Computed values

Compound; Theory; Remark; Result
the reaction SiH3N(CH3)2* → N(CH3)2* + SiH3* on Si-terminated hexagonal MoSi2(10-11); harmonic transition-state theory on RPBE//rev-vdW-DF2; the reactant is unbound in this method, so this means little; "log₁₀ of the forward rate constant kf (s⁻¹) at 200 °C 6.3; log₁₀ of the forward rate constant kf (s⁻¹) at 300 °C 7.3; log₁₀ of the forward rate constant kf (s⁻¹) at 400 °C 8.0"
reaction CO* → C* + O* on Sc/Si-terminated ScSi(010) (axes c < a < b); harmonic transition-state theory on RPBE//rev-vdW-DF2; the program warned about an electronic state; "log₁₀ of the forward rate constant kf (s⁻¹) at 200 °C 4.7; log₁₀ of the forward rate constant kf (s⁻¹) at 300 °C 6.0; log₁₀ of the forward rate constant kf (s⁻¹) at 400 °C 7.0; log10 kb (s⁻¹ per site, unit coverages) at 300 °C 4.6; log10 of the fraction of gas-phase collisions with the surface that lead to reaction at 300 °C -0.5"